At the PBEsol ΔSCF on r2SCAN+rVV10 geometries level, a surface Zn atom (bonded to 4 O; 1.3 Å below the adsorbate-free surface's top heavy atom; one of 4 alike) beside intact adsorbed HfCp(NMe2)3 on hydroxylated wurtzite ZnO(0001), with 5.6 bridging OH per nm² (coverage 0.92 per nm²) (remark: its lab check passed, but had no case like this; the slab has an unscreened polarization field; partly dissociated, with a bond stretched by over 18%; the slab's own field lowers the top's lines by roughly 0.2 eV against the substrate's; a bond of the surface opens; less sure, as electrons probably drifted into a level that the hole pulls down) shows a core-level Zn 2p3/2 binding-energy shift (relative to the substrate's own line) of 0.42 eV.